First-principles data

Q: What does r2SCAN meta-GGA give for the (01-18) surface of Sb3Te2 (space group R-3m)?
A: The non-dissociative H₂O adsorption energy with the r2SCAN functional is -0.27 eV.

Task: estimate the r2SCAN meta-GGA result for Ni₂Si (210) (space group No. 62).
Answer: non-dissociative H₂O adsorption energy with the r2SCAN functional -0.44 eV

Q: What does r2SCAN meta-GGA give for the (100) surface of TaNb6Ga (space group Pm-3)?
A: The non-dissociative H₂O adsorption energy with the r2SCAN functional is -0.93 eV.

Task: estimate the r2SCAN meta-GGA result for LaSn₂ (010) (space group No. 65).
Answer: non-dissociative H₂O adsorption energy with the r2SCAN functional -0.66 eV

Task: estimate the r2SCAN meta-GGA result for Ca₂In (100) (space group No. 62).
Answer: non-dissociative H₂O adsorption energy with the r2SCAN functional -0.96 eV

Q: What does r2SCAN meta-GGA give for the (411) surface of Zr4TaAl3 (space group I4/mcm)?
A: The non-dissociative H₂O adsorption energy with the r2SCAN functional is -1.08 eV.

Task: estimate the r2SCAN meta-GGA result for the (20-1) surface of La4Co2Sn5 (space group C2/m).
Answer: non-dissociative H₂O adsorption energy with the r2SCAN functional -0.95 eV

Task: estimate the r2SCAN meta-GGA result for Ta₂Nb₂Ru (112̄0) (space group No. 166).
Answer: non-dissociative H₂O adsorption energy with the r2SCAN functional -0.85 eV